First-principles data

At the binary-encounter-Bethe (BEB) theory on Hartree-Fock orbitals with an ωB97M-V threshold level, gaseous RuCp(dmpd) (name: (cyclopentadienyl)(2,4-dimethylpentadienyl)ruthenium) (remark: not checked against measurements; Hartree-Fock's electronic state may differ from DFT's) shows a Maxwellian-averaged ionization rate coefficient at an electron temperature of 2 eV of 1.6e-15 m³/s, a Maxwellian-averaged ionization rate coefficient at an electron temperature of 3 eV of 9.7e-15 m³/s, a Maxwellian-averaged ionization rate coefficient at an electron temperature of 5 eV of 5.2e-14 m³/s and a Maxwellian-averaged ionization rate coefficient at an electron temperature of 10 eV of 2.4e-13 m³/s.